{"compound": "(11-20)-oriented trigonal CrWCN surface", "space_group": "P3m1, no. 156", "system": "7.0 Å slab", "method": "SCAN+rVV10", "remark": "doubtful: it includes the strain energy of another functional's geometry", "specific surface energy [J m⁻²]": 3.42}
{"compound": "tetragonal TaSn2", "space_group": "I4/mcm, no. 140", "method": "PBEsol", "bulk elastic modulus [GPa]": 113}
{"compound": "hexagonal MgPd2Ga", "space_group": "P63/mmc, no. 194", "system": "Ge-on-Ga substitution (Ge_Ga), 1 out of 8", "method": "PBEsol", "D(E) averaged from about 0.4 eV below to about 0.4 eV above E_F [states/eV per atom]": 0.399}
{"compound": "(010)-oriented monoclinic Ni3Sb2As2 surface", "space_group": "P21/c, no. 14", "system": "6.4 Å slab", "method": "BLYP", "remark": "doubtful: it includes the strain energy of another functional's geometry", "specific surface energy [J m⁻²]": 0.55}